Simulation summary

## InGaZnO4 (amorphous), O atom (bonded to 1 In, 1 Ga and 2 Zn; 2.47 Å from the defect) at an O vacancy holding one H (charge -1; as H on metal; the missing O was bonded to 3 In and 1 Zn; nearest metals Zn at 1.7 Å, In at 2.0 Å, In at 2.3 Å, In at 2.3 Å and Zn at 3.0 Å)
r2SCAN meta-GGA results
remark: not checked against measurements; a learned potential made the glass; it may ionize in a larger cell; metals trap two of the electrons, and in HSE06 such forms are almost never as stable as charge +1; without the cell's charged background, about 0.2 eV higher per unit of positive charge; with the core hole its sign may differ
initial-state O 1s binding-energy shift (relative to its element's mean in the defect-free film): -0.32 eV
initial-state O 1s binding-energy shift (relative to the same atom without the defect): -0.07 eV